r2SCAN meta-GGA run on crystalline GaP (F-43m) containing 6.25 Si_Ga impurities per hundred Ga sites (1.5×10²¹ cm⁻³), periodic neutral impurities, r2SCAN lattice of the undoped host, spin-orbit coupling neglected (remark: not checked against measurements) finished: EF relative to the CB edge (undoped host, rigid bands, equal number of added electrons) = 0.309 eV, N(EF) of the undoped host with rigid bands filled to the same electron concentration = 9.7e+21 per eV per cm³
r2SCAN-D4/SMD//B3LYP-D4 run on aqueous-phase Si–N bond cleavage of Si(OSiH3)(NH2)2–NHSiH3 (silicon oxynitride cluster) by HF2⁻ in the presence of NH4⁺, 3 additional explicit water molecules, 1 M preassociated etchant, associative pathway (remark: this method missed its lab check; probably overstates the barrier, as another protonated group would leave first; another path, with a much lower barrier, may be taken instead; ωB97M-V's Si-N barriers are far below those from measured etch rates) finished: maximum Gibbs energy rise from the reactants or any minimum to a later transition state at 25 °C = 53.1 kJ/mol, log10 of the per-bond transition state theory rate in s⁻¹ at 25 °C with 1 M preformed etchant complex = 3.5
binary-encounter-Bethe (BEB) theory on G0W0 levels//ωB97X-D3(BJ) run on gaseous Sn(dmamp), name: (1-dimethylamino-2-methyl-2-propoxo)tin (remark: this method missed its lab check) finished: maximum total electron ionization cross section σ_max = 26.4 Å²
G0W0@ωB97X-D3(BJ)//ωB97X-D3(BJ) run on gaseous ZnCl(OPh), name: chloro(phenoxo)zinc (remark: not checked against measurements) finished: binding energy of the occupied level numbered 20 from the HOMO, degenerate sets counted once = 23.6 eV, binding energy of the occupied level numbered 21 from the HOMO, degenerate sets counted once = 24.9 eV, binding energy of the occupied level numbered 22 from the HOMO, degenerate sets counted once = 26.2 eV, binding energy of the occupied level numbered 23 from the HOMO, degenerate sets counted once = 31.0 eV
r2SCAN meta-GGA run on amorphous oxide of Ga and Zn in the atomic ratio 2:1, O atom (bonded to 3 Ga; 4.00 Å from the defect) at interstitial H (charge -1; as a hydroxyl; nearest metals Ga at 2.4 Å, Ga at 2.4 Å, Ga at 2.7 Å, Zn at 2.8 Å and Ga at 3.1 Å) (remark: such values missed their lab check; a learned potential made the glass; metals trap two of the electrons; includes a lasting rearrangement of the glass) finished: ¹⁷O quadrupole coupling constant (C_Q) = 5.85 MHz, EFG tensor asymmetry = 0.37
r2SCAN molecular dynamics run on InGaZnO4, primary O recoil, layered, Ga/Zn-ordered, axes b < a < c, PKA bonded to 1 Ga and 3 In, 182-atom supercell, 0 K, recoil along [-1 0.49 -0.37], 60° from the closest bond direction, impact parameter 0.8 Å to the Zn atom 3.7 Å ahead (remark: this method missed its lab check in oxides; may be off, as a trajectory didn't conserve energy well; may depend on the k-points and the cell's size; from the kinematics of one head-on collision with a free atom) finished: minimum incident H ion energy to transfer the threshold displacement energy (any surviving defect) = 88.3 eV, minimum incident He ion energy to transfer the threshold displacement energy (any surviving defect) = 30.8 eV, minimum incident B ion energy to transfer the threshold displacement energy (any surviving defect) = 20.5 eV, minimum incident F ion energy to transfer the threshold displacement energy (any surviving defect) = 19.8 eV, minimum incident Ar ion energy to transfer the threshold displacement energy (any surviving defect) = 24.1 eV, minimum incident As ion energy to transfer the threshold displacement energy (any surviving defect) = 34.0 eV
LAK on r2SCAN geometries run on heavily doped Si (Fd-3m) with Se substituting for 1.56% of the host atoms (7.7×10²⁰ cm⁻³), periodic neutral impurities, r2SCAN lattice of the undoped host, spin-orbit coupling neglected (remark: not checked against measurements; its carriers are neither clearly free nor bound; the conduction band edge is ill-defined) finished: dopant-induced shift of the lowest CBM sublevel = -0.275 eV, spectral weight of the lowest CBM-derived level = 48 %, energy shift on doping of the second-lowest component of the split conduction band minimum = 0.002 eV, CB-edge spectral weight in the 2nd-lowest split level = 26 %, shift of the third-lowest component of the split CBM relative to the undoped CBM = 0.263 eV, spectral weight of the third-lowest split conduction-band-edge level = 23 %
r2SCAN ΔSCF run on C-type Y2O3, pair made of silicon on the yttrium site and the hydrogen interstitial (Si_{Y}–H_{i}), charge +2, on the Y site with 6 O at 2.25 to 2.33 Å, atom: Y with 6 O at 2.22 to 2.45 Å and 1 H at 2.33 Å, 2.3 Å from the defect (remark: such values missed their lab check, which had only other elements) finished: Y 3d core-level shift relative to the same site in the perfect crystal = 0.77 eV, Y 3d core-level binding energy shift relative to the average over Y sites in the perfect crystal = 0.75 eV, Y 3d BE shift due to initial-state effects, relative to the same lattice site in the pristine bulk = 0.77 eV, screening contribution to the Y 3d binding-energy shift with respect to the corresponding site in the pristine crystal = 0.00 eV